DFT (r2SCAN) predicts that CaAl2SiN4 (Pmn21) (absolute temperature 600 K) has a grain-interior phonon thermal conductivity parallel to a at 100 nm grain size of 9.3 W/m·K, a κ_L ∥ b (within one 100 nm grain) of 6.5 W/m·K and a lattice thermal conductivity along the c axis within a single 100 nm grain of 10 W/m·K. DFT (r2SCAN) gives Sr2CuO2Cl2 (I4/mmm) (absolute temperature 300 K) a grain-interior phonon thermal conductivity parallel to a at 100 nm grain size of 4.5 W/m·K, a κ_L ∥ b (within one 100 nm grain) of 4.5 W/m·K and a lattice thermal conductivity along the c axis within a single 100 nm grain of 0.98 W/m·K.